DFT (r2SCAN) gives NbSiAs (space group P4/nmm) a D_calc of 6.69 g/cm^3, a decomposition energy (negative if stable) of -73 meV atom⁻¹, a cohesion energy of 5.30 eV atom⁻¹ and a density of states at the Fermi level of 0.17 per eV per atom.

r2SCAN+rVV10 gives alpha-LiUO2(AsO4) a D_calc of 5.64 g/cm^3, a decomposition energy (negative if stable) of -3 meV atom⁻¹ and a cohesion energy of 5.52 eV atom⁻¹.

r2SCAN+U gives Cs2CrO4 (space group C2/m, monoclinic) a D_calc of 4.20 g/cm^3 and a decomposition energy (negative if stable) of 26 meV atom⁻¹. Experiment gives Cs2CrO4 (orthorhombic, Pnma) a density of 4.237 g/cm³ (298 K).

DFT (r2SCAN) gives TbLu3Fe4Si8 (space group Pmm2, orthorhombic) a D_calc of 7.26 g/cm^3, a decomposition energy (negative if stable) of 56 meV atom⁻¹ and a density of states at the Fermi level of 0.28 per eV per atom.

DFT (r2SCAN) gives YPt (space group P6_3/mmc, hexagonal) a D_calc of 10.04 g/cm^3, a decomposition energy (negative if stable) of 57 meV atom⁻¹, a cohesion energy of 6.19 eV atom⁻¹ and a density of states at the Fermi level of 0.41 per eV per atom.

DFT (r2SCAN) gives NaLaMgTeO6 (space group P2_1, monoclinic) a D_calc of 5.60 g/cm^3, a decomposition energy (negative if stable) of -15 meV atom⁻¹ and a cohesion energy of 5.02 eV atom⁻¹.

DFT (r2SCAN) gives CsBa2LaPt2Zn2C12 (space group P-3m1, trigonal) a D_calc of 6.19 g/cm^3, a decomposition energy (negative if stable) of -1 meV atom⁻¹, a cohesion energy of 6.05 eV atom⁻¹ and a density of states at the Fermi level of 0.29 per eV per atom.

DFT (r2SCAN) predicts that NaCa3CoO6 (space group C2/c, monoclinic) has a D_calc of 3.72 g/cm^3, a decomposition energy (negative if stable) of 54 meV atom⁻¹ and a cohesion energy of 4.93 eV atom⁻¹.

r2SCAN+rVV10 predicts that NbHgZn6 (space group Fm-3m, cubic) has a D_calc of 9.11 g/cm^3, a decomposition energy (negative if stable) of 128 meV atom⁻¹, a cohesion energy of 2.17 eV atom⁻¹ and a density of states at the Fermi level of 0.34 per eV per atom.

r2SCAN+U gives Ca4Fe14O25 (space group R32) a D_calc of 4.49 g/cm^3 and a decomposition energy (negative if stable) of 13 meV atom⁻¹.

DFT (PBEsol) gives LaOsSiH2 (space group P63/mmc) a D_calc of 8.88 g/cm^3 and a density of states at the Fermi level of 0.43 per eV per atom.

DFT (r2SCAN) predicts that RbSm3Hf4Sb2Te2O24 (space group P-3) has a D_calc of 6.73 g/cm^3 and a decomposition energy (negative if stable) of 72 meV atom⁻¹.

DFT (r2SCAN) predicts that MoGe2 (space group P6_222, hexagonal) has a D_calc of 8.88 g/cm^3, a decomposition energy (negative if stable) of 80 meV atom⁻¹, a cohesion energy of 4.53 eV atom⁻¹ and a density of states at the Fermi level of 0.08 per eV per atom. Experimentally, MoGe2 (β, MoSi2 type, I4/mmm) has a density of 8.91 g/cm³ (X-ray).

DFT (r2SCAN) predicts that Cu2NiAl (space group F-43m, cubic) has a D_calc of 7.58 g/cm^3, a decomposition energy (negative if stable) of 69 meV atom⁻¹, a cohesion energy of 4.28 eV atom⁻¹ and a density of states at the Fermi level of 0.38 per eV per atom.

DFT (r2SCAN) predicts that tetragonal TlInTe2 (space group I4/mcm) has a D_calc of 6.99 g/cm^3, a decomposition energy (negative if stable) of -72 meV atom⁻¹ and a cohesion energy of 2.75 eV atom⁻¹.

DFT (r2SCAN) gives AgPaO3 (space group R-3c, rhombohedral) a D_calc of 8.67 g/cm^3, a decomposition energy (negative if stable) of 10 meV atom⁻¹ and a cohesion energy of 6.28 eV atom⁻¹.